Calculations on Heusler NbCo₂Al in Fm3̄m (uniaxial [001] strain of -1.5%) with vdW-DF2 yield a volume of 13.8 Å³/atom. Calculations on Co3 Ir1 Ni1 in Imm2 (-1% biaxial strain parallel to (010)) with PBEsol+DMFT yield a calculated bandgap energy of 0.00 eV. With PBEsol+D3(BJ), we obtain for Ba2 Br1 P1 in R3̄m (remark: without LO-TO splitting) a highest Γ-point phonon frequency of 227 1/cm. Calculations on N1 O1 V1 Y1 in P4/mmm with PET-OMat-S (machine-learned potential) yield a volume of 12.9 Å³/atom. Calculations on Co2 Fe1 N1 Pt1 in P4/mmm (-2% biaxial strain parallel to (001)) with LDA yield a calculated bandgap energy of 0.00 eV. Calculations on Pb3 S4 Zn1 in P4̄3m with PBEsol yield a volume of 30.1 Å³/atom. With r2SCAN, we obtain for Au3 Cu4 Si1 in P4/mmm (3 GPa) a cell parameter a of 2.785 Å, a c-axis length of 14.24 Å, a density ρ of 13.12 g/cc, a mean nearest-neighbour (NN) spacing of 2.615 Å, a shortest center-to-vertex distance in the Cu coordination polyhedron of 2.492 Å and a d_max from Cu to its first coordination shell of 3.053 Å. With r2SCAN, we obtain for MnTe in I-4m2 a maximum local spin moment of 4.474 μ_B. Measurements on MnTe (NiAs type, P63/mmc) find an ordered moment of 5 μB (for Mn). With HSE06, we obtain for Hg5 La1 Sr4 in P4/mmm a calculated bandgap energy of 0.00 eV. With WC, we obtain for RuCuP in F-43m (on the lattice of RuPtP) a mean density of states in a window of roughly ±0.2 eV centred on EF of 0.550 states/eV per atom and a mean Fermi speed of 5.718 10⁵ m/s. Calculations on Ca1 Mn2 P2 in I4/mmm ((001)-layered antiferromagnetic order) with PBEsol yield a cell parameter a of 3.823 Å, a c-axis length of 9.865 Å, a density ρ of 4.880 g/cc and a mean nearest-neighbour (NN) spacing of 2.380 Å. Calculations on Cr1 Cs1 Te2 in R3m (-0.5% biaxial strain parallel to (0001)) with r2SCAN yield a net spin moment of 0.75 μB per atom. Calculations on Nb8Mo6FeNi in Fmmm with r2SCAN yield a volume of 16.1 Å³/atom. Calculations on Ba1 Ca1 O6 Ti2 in Pmm2 (same cell size and shape as BaSrTi₂O₆) with evGW0@r2SCAN yield a calculated bandgap energy of 4.45 eV. With HLE17, we obtain for Cr2 O8 Sr3 in R3̄m an electron spin polarization in an energy window around EF of 100 % and a maximum local spin moment of 1.146 μ_B. With r2SCAN+rVV10, we obtain for Mo2 Te6 W1 in C2/m (+2.4% biaxial strain in (001), no Poisson relaxation) a strain energy Es of 7.741 meV atom⁻¹ and a mean biaxial stress (tension positive) of 1.839 GPa.